DFT results

## one hydrogen atom introduced into the amorphous Pd78Cu6Si16 structure, mean over cells
r2SCAN on a learned potential's geometries results
remark: a learned potential made the glass
mean hop length along the easiest endless path: 1.4 Å

## an extra F atom in amorphous Ti37Al27C36, mean over cells
r2SCAN on a learned potential's geometries results
remark: a learned potential made the glass
mean hop length along the easiest endless path: 1.6 Å